First-principles data

Task: estimate the LDA result for kesterite SnZnAgCuS₄ (remark: doubtful: it includes the strain energy of another functional's geometry).
Answer: mixing energy relative to Cu₂ZnSnS₄ and Ag₂ZnSnS₄ in the I-42m structure 0.374 meV/atom